{"compound": "Cs₂NaTa₃O₉", "space_group": "P-3m1", "method": "optB86b-vdW", "conduction-band effective mass [m₀]": 0.43}
{"compound": "Mg2CdHgZnS5", "space_group": "Cm", "method": "BLYP+D3(BJ)", "conduction-band effective mass [m₀]": 0.19}
{"compound": "MgZn₂Se₃", "space_group": "P3m1", "method": "optB86b-vdW", "conduction-band effective mass [m₀]": 0.11}
{"compound": "CsLu₂F₇", "space_group": "Cmmm", "method": "TASK", "remark": "doubtful", "conduction-band effective mass [m₀]": 0.57}
{"compound": "Ti2Sn2PtS10", "space_group": "P-3m1", "method": "r2SCAN+rVV10", "conduction-band effective mass [m₀]": 1.01}
{"compound": "Cs₂Ba₂BiSb", "space_group": "P-4m2", "method": "LDA", "conduction-band effective mass [m₀]": 0.22}
{"compound": "In3GaP3Sb", "space_group": "R3m", "method": "HISS", "conduction-band effective mass [m₀]": 0.10}
{"compound": "AgAlSnS4", "space_group": "I-4", "method": "TASK", "conduction-band effective mass [m₀]": 0.40}
{"compound": "Cs3AgAuCl2Br3", "space_group": "I4mm", "method": "HSE06", "conduction-band effective mass [m₀]": 0.41}
{"compound": "Ba₃Ta₂O₈", "space_group": "R-3m", "method": "r²SCAN", "conduction-band effective mass [m₀]": 0.44}
{"compound": "Li₂SnPbSe₃", "space_group": "Cm", "method": "MN15-L", "conduction-band effective mass [m₀]": 0.28}
{"compound": "CuAlSeS", "space_group": "Pm", "method": "optPBE-vdW", "conduction-band effective mass [m₀]": 0.75}